compound; symmetry; functional; shear modulus (Hill average) [GPa]; Young's modulus (Hill average) [GPa]; elastic constant C11 [GPa]; elastic constant C12 [GPa]; elastic constant C13 [GPa]; elastic constant C33 [GPa]
ZnSnO3; R32; rigid-ion Morse (force field); 75.57; 195.8; 268.6; 112.8; 97.58; 285.8